At the HSE06+D3(BJ) level, a sheet of AgP2BiTe6 shows a computed band-gap energy of 1.4 eV. According to r2SCAN, ScAlN2 in P3m1 (+3.6% uniaxial strain along [11-20], other dimensions held) has a computed band-gap energy of 3.5 eV. At the RPBE level, PbBi in C2/m, monoclinic (+0.8% biaxial strain in the (001) plane) shows a computed band-gap energy of 0.0 eV. At the LDA level, Fe2AsBr in P3m1 (at 4 GPa) shows a computed band-gap energy of 0.0 eV.